Calculated properties

We ran r²SCAN on Ta6V13WS38 (P-3) and found that its ρ_calc is 4.72 g/cm^3, its energy relative to competing phases is 37 meV atom⁻¹, its E_coh per atom is 5.05 eV/atom and its density of states at the Fermi energy is 0.22 per eV per atom.
We ran r2SCAN+rVV10 on tetragonal Ba₄Nd₄Cd₄HF (I-4) (face: (0 0 1)) (remark: with most of the surface rearranged) and found that its area-averaged γ of the equilibrium crystal shape (ECS) is 0.60 J/m^2, its area fraction of the dominant facet family in the Wulff shape is 37 %, its flatness of the minimum-surface-energy crystal shape is 1.56, its equilibrium crystal shape (ECS) elongation is 1, its particle sphericity from the Wulff construction is 0.90 and its formation energy of a 5 nm nanoparticle is -0.538 eV/atom.
When rhombohedral Pa₂Ta₄Al₇(0001) surface (R-3m) (slab: large) is calculated with r²SCAN, the ΔE_H* (r2SCAN) is -0.47 eV.
We ran HSE on LuY2In3O9 (P63cm) and found that its magnetic moment per atom is 0.0 Bohr magnetons per atom.
When the (501) surface of AcNi2As2 (Imm2) (no spin) is calculated with r²SCAN, the surface formation energy is 1.0 J/m^2.
When orthorhombic MgZnAs₄(010) surface (F222) is calculated with r²SCAN, the surface formation energy is 0.6 J/m^2.
When rhombohedral Bi₃Se₄ (R-3m) is calculated with r2SCAN+rVV10, the magnetic moment per atom is 0.0 Bohr magnetons per atom.
When trigonal ScW₂Mo(11-20) surface (P3m1) is calculated with r²SCAN, the surface formation energy is 2.7 J/m^2.
We ran r²SCAN on Cd4Be3Si3O12Se (P-43n) and found that its computed min. direct gap is 3.48 eV.
When tetragonal Li₂SiN₂ (I-42d) is calculated with r²SCAN, the computed energy gap is 5.1 eV.
When hexagonal MgAlB₄(10-12) surface (P6/mmm) is calculated with r2SCAN+rVV10, the surface formation energy is 2.4 J/m^2.
We ran r²SCAN on orthorhombic ThRu₂Be₂ (Fddd) and found that its formation energy from the elements is -0.3 eV/atom.